First-principles data

| Formula | Space group | System | Functional | Defect formation energy [eV] |
|---|---|---|---|---|
| SnSiO₄ | Cmmm | neutral Fᵢ, relative to the pure elements, supercell of 24 atoms | r²SCAN+D3(BJ) | 1.15 |
| Ga₂Al₂P₃As | Pm | neutral Ga_Al (next to 2 As and 2 P), relative to the pure elements, supercell of 32 atoms | DFT (r2SCAN) | 0.39 |
| Nb₃Ru₅B₂ | P4/mbm | neutral Nb_Ru (4-fold site), relative to the pure elements, supercell of 40 atoms | DFT-PBEsol | 1.81 |
| La₂AgAu₃Sn₄ | P4̄m2 | neutral Au_La, relative to the pure elements, supercell of 30 atoms | SevenNet-0 (machine-learned potential) | 3.15 |
| Sr₅Ca₃Si₄ | Pm | neutral V_Si (site 1 of 4), relative to the pure elements, supercell of 24 atoms | DFT (r2SCAN) | 2.88 |
| Ti₂NiZn₅ | I4/mmm | neutral Ti_Zn (next to 4 Ni and 8 Zn), relative to the pure elements, supercell of 32 atoms | DFT (r2SCAN) | 0.00 |
| IrAl₅ | I4/mcm | neutral Hᵢ, 24-atom simulation cell, Ir-rich chemical potentials | r²SCAN+SOC | 0.12 |
| In2HgTe2 | P-1 | neutral Te-on-In antisite (next to 6 Te), 30-atom cell, from the pure elements | DFT-PBEsol | 1.00 |